DFT results

amorphous HfO2 film surface with an areal OH density of 6.7/nm², reaction ZnEt2 → ZnEt* + Et* (ZnEt2 = diethylzinc), 1.19 nm² slab cell, gas phase at 10 Pa
functional: transition-state theory on ωB97M-V//r2SCAN+rVV10
remark: r2SCAN+rVV10 missed its lab check on sticking probabilities; one patch of a glass that a learned potential made; with estimated vibrations
log10(k/s⁻¹) from the adsorbed state at 250 °C: 7.0

clean Cu(111), reaction AlHMe2 → AlHMe* + Me* (AlHMe2 = hydridodimethylaluminium) at a full inhibitor layer of butanethiol (bound by BuSH → C4H9S* + ½ H2; 6.1 per nm²), 1.48 nm² slab cell, gas phase at 10 Pa
functional: transition-state theory on optB88-vdW//r2SCAN+rVV10
remark: not checked against measurements; from a constrained structure, not a true saddle; the inhibitors move aside, over an unknown barrier; the top may be a constrained point on the way into the layer; with estimated vibrations
log10(k/s⁻¹) from the adsorbed state at 250 °C: -6.6